Simulation summary

SnSi5Ge6 (P-4m2, no. 115) by PET-OMAD-S (machine-learned potential) => E_f 0.0 eV/atom
TaW3CN3 (P3m1) by DFT-r2SCAN (remark: doubtful: it includes the strain energy of another functional's geometry) => E_f -0.4 eV/atom
FeBiO3 (R3m, no. 160) by DFT-PBEsol => E_f -1.2 eV/atom
Ag3Li3Sn2 (Pmm2) by DFT-PBE => E_f -0.3 eV/atom
Sn7NaK (P3m1, no. 156) by PET-OMat-S (machine-learned potential) => E_f -0.1 eV/atom
BiCuPdAg (P3m1, no. 156) by DFT-r2SCAN (remark: doubtful: it includes the strain energy of another functional's geometry) => E_f 0.2 eV/atom
Nb2SrPbO6 (P4/mmm, no. 123) by DFT-PBE => E_f -2.4 eV/atom
SnPdCuAg (Pm, no. 6) by PET-OMat-S (machine-learned potential) => E_f -0.2 eV/atom
ZrSi4C5 (P3m1, no. 156) by DFT-PBE (remark: doubtful: it includes the strain energy of another functional's geometry) => E_f -0.1 eV/atom
Pb2SSe (R-3m, no. 166), R-3m before relaxation by SevenNet-l3i5 (machine-learned potential) => E_f -0.6 eV/atom
Ni4P3S5 (R3, no. 146) by DFT-r2SCAN => E_f -0.4 eV/atom
Sb2Ga2PAs3 (Pm, no. 6) by DFT (LDA) => E_f -0.1 eV/atom
Cs2TiBr3I3 (R3m) by SevenNet-l3i5 (machine-learned potential) => E_f -1.4 eV/atom
NbTiGeSi3 (C2, no. 5) by DFT-PBEsol => E_f -0.6 eV/atom
Ti3LaBa2O8 (P4/mmm, no. 123) by DFT-PBE => E_f -3.0 eV/atom
Zr2S3Te (Pmn21, no. 31) by rev-vdW-DF2 => E_f -1.3 eV/atom
Fe3Mo3ZrSi6 (Cmm2, no. 35) by AM05 (remark: not the ground state; doubtful: it includes the strain energy of another functional's geometry) => E_f -0.4 eV/atom
TaAlO4 (I-4m2, no. 119) by SevenNet-l3i5 (machine-learned potential) => E_f -2.9 eV/atom
MnCoCSe (Pmn21, no. 31) by MACE-MPA-0 (machine-learned potential) => E_f 0.1 eV/atom
Hf2ZrBa3O9 (P4/mmm, no. 123) by DFT-r2SCAN (remark: doubtful: it includes the strain energy of another functional's geometry) => E_f -3.6 eV/atom
Ba3BAsO3 (P63/mmc, no. 194) by DFT-PBE => E_f -2.3 eV/atom
Al10P8SbAs (Pm, no. 6) by DFT (LDA) (remark: doubtful: it includes the strain energy of another functional's geometry) => E_f -0.5 eV/atom
Sn2SeTe3 (P3m1) by rev-vdW-DF2 => E_f -0.1 eV/atom
TiZrSrBaO6 (Pmmm, no. 47) by DFT-PBE => E_f -3.2 eV/atom
RhSn (P63/mmc) by DFT-PBE => E_f -0.4 eV/atom
Hf6CN5 (C2/m, no. 12) by DFT-PBE => E_f -1.7 eV/atom
Pb2Ge2Se3Te3 (Cm) by PET-OMat-S (machine-learned potential) (remark: doubtful: it includes the strain energy of another functional's geometry) => E_f -0.1 eV/atom
GeSi2N4 (Pm, no. 6) by PET-OMat-S (machine-learned potential) => E_f -0.8 eV/atom
Si3P4 (I-43d) by PET-MAD-S 1.6 (machine-learned potential) => E_f 0.0 eV/atom
TaTiSi2 (Pmm2, no. 25) by DFT-PBEsol => E_f -0.5 eV/atom
Ga2NAs (P3m1) by revPBE+D3(BJ) => E_f 0.0 eV/atom
Al2InP2As (Imm2, no. 44) by DFT (LDA) => E_f -0.4 eV/atom